Simulation summary

formula	space group	system	method	result
TaCu<sub>2</sub>Al	No. 123	-	PET-OMAD-S (machine-learned potential)	G<sub>VRH</sub> 62.36 GPa; Hill Young's modulus E<sub>H</sub> 164.3 GPa; elastic modulus C<sub>11</sub> 202.1 GPa; elastic modulus C<sub>12</sub> 131.3 GPa; elastic modulus C<sub>13</sub> 126.7 GPa; elastic modulus C<sub>33</sub> 179.7 GPa
Rb<sub>2</sub>SCl<sub>6</sub>	No. 225	+1% [111] uniaxial strain, lateral dimensions fixed	B1WC	calculated band gap E<sub>g</sub> 3.06 eV
CsKLi2ZrTe4	P2	-	PET-OMAD-S (machine-learned potential)	formation enthalpy -1.00 eV atom⁻¹
Rb2InBiI6	R-3, no. 148	-	HSE	calculated band gap E<sub>g</sub> 1.12 eV